crystal, symmetry, system, method, remark, result
TiMoCo2Si2, Pmn2_1, "(100) surface, d_slab = 3.6 Å", PBE, -, surface energy per unit area 2.59 J/m2
InGaAlN3, Cm, -, PBEsol, doubtful, static εr 10.8
Na2HgSn, F-43m, "(110) surface, d_slab = 5.1 Å", PBEsol, -, mean nearest-neighbour distance 2.968 angstrom; vertical distance between the film's topmost and bottommost nuclei 3.455 angstrom; smallest interatomic separation 2.848 angstrom
CsK3, P4/mmm, "(110) surface, d_slab = 11.3 Å", LDA, -, WF 1.09 eV